{"compound": "ordered NiSi0.25Ge0.75", "space_group": "Pm, monoclinic", "system": "+2% [010] uniaxial strain, lateral dimensions fixed", "method": "PBEsol", "average nearest-neighbor distance [Å]": 2.319, "min. Si–1NN distance [Å]": 2.267, "maximum distance from Si to its first-shell neighbors [Å]": 2.436}